DFT results

Within DFT-r2SCAN, Ga6Pd5Ca3 in Pmmn is found to have a Pd 4d electron count per atom (filled states) of 9.4, a palladium 4d band centre (filled states only, Fermi level at zero) of -3.40 eV, a Ga 4s electron count per atom (filled states) of 1.3, a gallium 4s band centre (filled states only, Fermi level at zero) of -6.50 eV, a Ga 4p electron count per atom (filled states) of 2.3 and a gallium 4p band centre (filled states only, Fermi level at zero) of -2.94 eV.
C16H9BCl4F2N2O in P-1 was studied in r2SCAN+rVV10, where its O 2p electron count per atom (filled states) equals 4.1, its DOS-weighted average of E − E_VBM over occupied O 2p states equals -4.71 eV, its N 2p electron count per atom (filled states) equals 3.5, its DOS-weighted average of E − E_VBM over occupied N 2p states equals -6.12 eV, its Cl 3p electron count per atom (filled states) equals 5.0 and its DOS-weighted average of E − E_VBM over occupied Cl 3p states equals -4.01 eV.